Calculated properties

| formula | system | method | remark | shortest bond from adsorbate Ru to surface W [angstrom] | shortest bond from adsorbate C to surface W [angstrom] | shortest bond from adsorbate H to surface W [angstrom] | largest Ru-C bond length change upon adsorption [angstrom] | largest C-H bond length change upon adsorption [angstrom] | maximum adsorption-induced C–C bond length change [angstrom] |
|---|---|---|---|---|---|---|---|---|---|
| RuCp2 adsorbed on bare W(110) | not dissociated, surface concentration 0.88E14 cm-2 | r2SCAN+rVV10 | partly dissociated, with a bond stretched by over 18% | 2.66 | 2.23 | 2.02 | 1.076 | 0.101 | 0.089 |